DFT results

With r2SCAN+rVV10, we obtain for FeAgSe2 [Pc, #7] a formation energy per atom of -0.1 eV/atom.